Simulation summary

Q: What does ωB97M-V/SMD//B3LYP-D4 give for In–O bond rupture by aqueous HF attack on indium silicate modeled as the [In(OH)$_3$–OSi(OH)$_3$]⁻ cluster (3 additional explicit H₂O, etchant at 1 mol L⁻¹, path starting with binding of the new group at the metal center) (remark: this method missed its lab check; the metal has fewer neighbors than in many solids, so may react far more easily than its film; the metal may hold too few waters; ωB97M-V's barriers on metals are below measured ones; forms with a further bridge, which can be much lower, were left out)?
A: The gas-phase electronic part of the Gibbs energy barrier at 25 °C is 69.4 kJ/mol, the continuum solvation part of the Gibbs energy barrier at 25 °C is -19.7 kJ/mol, the zero-point part of the Gibbs energy barrier at 25 °C is -22.1 kJ/mol, the thermal enthalpy part of the Gibbs energy barrier at 25 °C is -2.8 kJ/mol and the entropic (-TΔS) part of the Gibbs energy barrier at 25 °C is 5.9 kJ/mol.

Q: What does harmonic transition-state theory on optB88-vdW//rev-vdW-DF2 give for the reaction MoH2(EtCp)2* → MoH2(cyclo[C(CH2CH2)CHCHCHCH])(EtCp)* + H* on Mo(110) precovered with 9.1 CO per nm² (1.75 nm² cell) (remark: the same calculation in rev-vdW-DF2 missed its lab check on clean surfaces' barriers; an adsorbate's ring lies on the surface, and has nearly left its metal; an adsorbed state may be short-lived; the barrier may be far too high, as the path may not begin at the reactant's lowest pose; may be too fast, as any rise to the separated fragments isn't counted)?
A: The log10 of the forward rate constant in s⁻¹ (200 °C) is -14.5, the log10 of the forward rate constant in s⁻¹ (300 °C) is -9.8 and the log10 of the forward rate constant in s⁻¹ (400 °C) is -6.6.

Q: What does PBEsol give for the (375) surface of NiSi$_2$ (nickel silicide) (structure: fluorite (C1), reconstruction: none, vicinal to: (111), terrace termination: full Si-Ni-Si layer, edge termination: lowest in PBEsol energy at mid-range μ, least coordinated atom: Si (CN 5), Si surplus over bulk and terraces: 1 per period) (remark: not checked against measurements)?
A: The work function is 4.73 eV.

Q: What does ωB97M-V/SMD//B3LYP-D4 with no outer waters give for the monocation [Mn(C$_2$H$_8$N$_2$)(OH)(H$_2$O)$_2$]⁺ in water solution (distorted trigonal bipyramidal, sextet, ligand bound by 2 amine N; ligand, in any protonation state: ethylenediamine)?
A: The HOMO energy is -8.623 eV, the LUMO energy (may be a diffuse state) is 0.614 eV, the continuum solvation energy is -340.4 kJ/mol and the dipole moment (about the center of mass) is 11.18 D.

Q: What does transition-state theory on RPBE with PBEsol's prefactor give for a single Sn adatom at an A step (with a square microfacet) of Pd(111) (remark: the same calculation in r2SCAN+rVV10 missed its lab check on barriers; the slab's magnetism may be an artefact; only a scale, as the barrier is under 3 kT)?
A: The rate per path of hopping on the terrace (250 °C) is 1.5e+11 s⁻¹ and the rate per path of hopping on the terrace (400 °C) is 2.6e+11 s⁻¹.

Task: estimate the transition-state theory on RPBE with r2SCAN+rVV10's prefactor result for an isolated Ta adatom on strained Pt(111) (in-plane ε$_{xx}$ = ε$_{yy}$ = −3%) (remark: not checked against measurements; only a scale, as the barrier is under 3 kT).
Answer: rate per path of hopping in the easiest direction (100 °C) 2.7e+11 s⁻¹, rate per path of hopping in the easiest direction (250 °C) 5.6e+11 s⁻¹ and rate per path of hopping in the easiest direction (400 °C) 8.3e+11 s⁻¹

Task: estimate the r2SCAN+rVV10 result for acetic acid adsorbed on fluorinated bixbyite In2O3(111), with 10.1 F per nm² (adsorbed as the whole molecule, 0.56 per square nanometre) (remark: one of several forms of this termination).
Answer: net Bader charge on the adsorbate 0.06 e and vacuum level shift on adsorption -0.47 eV

Task: estimate the HISS result for an N vacancy with 2 H atoms added near the interface between Si$_2$N$_2$O and Si(001) (in the silicon, 0.2 Å away from interface 1) (remark: one site in one model; the same calculation in HSE06 missed its lab check).
Answer: transition level above valence band of Si (0/-1) 1.36 eV

Q: What does r2SCAN give for the tin-lithium pair (Sn$_{\mathrm{Hf}}$–Li$_{\mathrm{i}}$) in monoclinic HfO$_2$ (M$_{tot}$ = 1 μ_B at q = 0, M$_{tot}$ = 0 μ_B at q = -1, metastable state at q = 0) (remark: one charge is never the lowest (negative U); the host also self-traps holes; such values missed their lab check)?
A: The emission width at 0 K (hole capture at charge -1) is 0.55 eV.

Q: What does r2SCAN give for an In atom (bonded to 5 O; 3.45 Å from the defect) at an O vacancy (charge 0; the missing O was bonded to 3 Ga; nearest metals Ga at 1.4 Å, Ga at 1.9 Å, Ga at 2.3 Å, In at 3.4 Å and Ga at 3.7 Å) in amorphous In-Ga oxide (In:Ga = 1:1) (remark: not checked against measurements; a learned potential made the glass; with the core hole its sign may differ)?
A: The initial-state In 1s binding-energy shift (relative to its element's mean in the defect-free film) is 0.36 eV and the initial-state In 1s binding-energy shift (relative to the same atom without the defect) is -0.06 eV.

Task: estimate the r2SCAN+rVV10//rev-vdW-DF2 result for HfBr$_4$* + SiCl$_3$* → HfBr$_3$* + SiBrCl$_3$* over Si-terminated HfSi(210), with the axes ordered b < c < a (remark: this method puts whole depositions too far uphill).
Answer: reaction energy (each species adsorbed separately) 2.12 eV

Q: What does HSE06 give for the germanium-germanium pair (Ge$_{\mathrm{Zr}}$–Ge$_{\mathrm{Zr}}$) in monoclinic ZrO$_2$ (charge -1, spin 1/2, about C1 symmetry, nucleus: O with 1 Ge at 1.87 Å and 2 Zr at 2.09 to 2.11 Å, 1.87 Å from the atom with the most spin) (remark: this charge is never the stable one)?
A: The principal ¹⁷O hyperfine value (smallest in size) is -10.3 MHz, the principal ¹⁷O hyperfine value (middle in size) is -10.6 MHz, the principal ¹⁷O hyperfine value (largest in size) is -40.2 MHz and the core-polarization part of the isotropic ¹⁷O hyperfine coupling is 7.76 MHz.

Task: estimate the HSE06 on r2SCAN geometries result for a Zn atom (neighbours O at 1.87, 1.90 and 1.96 Å; nearest metal In at 2.80 Å; 2.21 Å from the defect) at an O vacancy with one H 3.1 Å away (charge 0; as H on metal; the missing O was bonded to 2 Ga and 1 Zn; the metals nearest to the vacant site are In at 1.9 Å, Zn at 2.2 Å, Ga at 2.7 Å, In at 3.0 Å and Ga at 3.1 Å) in amorphous multicomponent oxide with In, Ga and Zn cations in a mole ratio of 1:1:2 (remark: a learned potential made the glass; it may ionize in a larger cell; this form is never the stable one in HSE06).
Answer: net s spin on the atom (in its PAW sphere) 0.013 electrons, net p spin on the atom (in its PAW sphere) 0.018 electrons and net d spin on the atom (in its PAW sphere) 0.012 electrons

Task: estimate the HSE06 ΔSCF on r2SCAN geometries result for an In atom (with a share of the trapped electrons; neighbours O at 2.07, 2.22, 2.26 and 2.28 Å; nearest metal In at 2.83 Å; 1.9 Å from the defect) at an O vacancy holding one H (charge -1; as H on metal; the missing O was bonded to 3 In and 1 Zn; nearest metals In at 1.9 Å, Zn at 2.2 Å, In at 2.3 Å, In at 2.5 Å and Ga at 3.2 Å) in amorphous multicomponent oxide with In, Ga and Zn cations in a mole ratio of 4:1:1 (remark: not checked against measurements; a learned potential made the glass; it may ionize in a larger cell; metals trap two of the electrons, and in HSE06 such forms are almost never as stable as charge +1; without the cell's charged background, about 0.2 eV higher per unit of positive charge).
Answer: core-level In 3d binding-energy shift (relative to its element's mean in the defect-free film) -0.83 eV

Task: estimate the r2SCAN result for K migration by the vacancy mechanism in OsAl [Pm-3m] (on Al's site, paired with a vacancy of Al) (remark: this method missed its lab check).
Answer: activation energy of diffusion at a fixed vacancy concentration 2.15 eV

Task: estimate the HISS result for an undercoordinated Si site (one dangling bond, back bonds to Ge, O and Si) with additional chlorine near the interface of HfO$_2$/SiO$_2$ on (001)-oriented Si$_{0.5}$Ge$_{0.5}$ pseudomorphically strained to Si (0.4-Å depth in Si$_{0.5}$Ge$_{0.5}$ relative to interface 4, where the lower (001) face of Si$_{0.5}$Ge$_{0.5}$ meets SiO$_2$) (remark: one site in one model; shallow levels aren't counted; a lower structure may be missing).
Answer: stable charge across the gap of Si0.5Ge0.5 0.00 e

Q: What does r2SCAN give for in-plane diffusion of the O interstitial within the (131) twin boundary in C54 TiSi$_2$ (axes ordered a < b < c) (remark: not checked against measurements)?
A: The migration barrier (along [10-1]) is 1.46 eV, the migration barrier (in the plane, perpendicular to [10-1]) is 1.48 eV, the migration barrier in the easiest direction minus the bulk's is 1.00 eV and the migration barrier in the easiest direction minus the bulk's, plus the segregation energy is -0.13 eV.

Q: What does r2SCAN+rVV10 give for the ligand transfer F* + NbCl5 → Cl* + NbFCl4, which hands Cl to a top Si atom (originally bonded to 3 O and 1 F) on amorphous SiO2 with 4.1 F per nm² (1.45 nm² cell) (remark: one patch of a glass that a learned potential made; the surface is metastable, as it has a lower form)?
A: The zero-point correction to the activation barrier (from the adsorbed state) is -0.01 eV, the zero-point correction to the transition-state energy (relative to the separated reactants) is 0.00 eV, the zero-point correction to the adsorption energy before reaction is 0.01 eV and the zero-point correction to the reaction energy (from the separated reactants to the separated products) is -0.02 eV.

Q: What does DD-r2SCAN give for a substitutional palladium impurity (Pd$_{\mathrm{C}}$) in cubic diamond (C) (lowest-energy structure taken separately for each charge) (remark: the spin is unsure)?
A: The lowest principal value of the elastic dipole (positive if it expands the crystal) (charge 0) is 27.3 eV, the middle principal value of the elastic dipole (positive if it expands the crystal) (charge 0) is 42.6 eV and the highest principal value of the elastic dipole (positive if it expands the crystal) (charge 0) is 42.6 eV.

Task: estimate the r2SCAN result for a Ga atom (with a share of the trapped electrons; neighbours O at 1.88, 1.90 and 1.93 Å; nearest metal In at 2.70 Å; 1.42 Å from the defect) at an O vacancy (charge 0; the missing O was bonded to 1 In and 3 Ga; nearest metals Ga at 1.4 Å, In at 2.0 Å, Ga at 2.3 Å, Ga at 2.6 Å and Ga at 3.5 Å) in amorphous multicomponent oxide with In, Ga and Zn cations in a mole ratio of 1:2:1 (remark: a learned potential made the glass).
Answer: gain of s electrons in the atom's sphere (relative to the same atom without the defect) 0.11

Task: estimate the r2SCAN+rVV10 result for monoclinic (P21/c) Hf0.25Zr0.75O2 with Ti on 3.12% of the cation sites (stress-free, one quasi-random Zr24Hf7TiO64 cell).
Answer: effective coordination number of Ti 5.8, mean bond length of Ti 2.015 Å, effective coordination number of Zr 6.7, mean bond length of Zr 2.140 Å, effective coordination number of Hf 6.8 and mean bond length of Hf 2.129 Å

Task: estimate the r2SCAN result for an In atom (neighbours O at 2.06, 2.19, 2.21 and 2.39 Å; H at 1.77 Å; nearest metal Zn at 3.18 Å; 1.72 Å from the defect) at an O vacancy holding one H (charge +1; as H on metal; the missing O was bonded to 1 In, 1 Ga and 1 Zn; nearest metals In at 1.7 Å, Zn at 2.1 Å, Ga at 2.4 Å, In at 3.2 Å and In at 3.4 Å) in amorphous In-Ga-Zn oxide (In:Ga:Zn = 2:3:1) (remark: such values missed their lab check, which had only other elements; a learned potential made the glass; includes a lasting rearrangement of the glass).
Answer: quadrupole coupling C_Q of ¹¹⁵In -369 MHz and field-gradient asymmetry η 0.49

Q: What does r2SCAN give for an O atom (bonded to 2 In and 1 Zn at 1.91 to 2.08 Å) in amorphous multicomponent oxide with In, Ga and Zn cations in a mole ratio of 1:3:6 (defect-free, melt-quenched sample 8) (remark: such values missed their lab check; a learned potential made the glass)?
A: The quadrupole coupling C_Q of ¹⁷O is 4.60 MHz and the field-gradient asymmetry η is 0.08.

Q: What does RPBE give for host Zn-O bond close to the interface of an amorphous HfO$_2$ film on amorphous InGaZn$_4$O$_7$ (1.9 Å into the amorphous InGaZn4O7 from interface 2, total charge 0, reaction: Zn-O + H2O → Zn-OH + H-O) (remark: one path at one site in one model; the top is that of the reactants' approach, before the bond breaks; not checked against measurements)?
A: The energy of the transition state relative to the neutral site alone and H2O in the gas is 1.31 eV.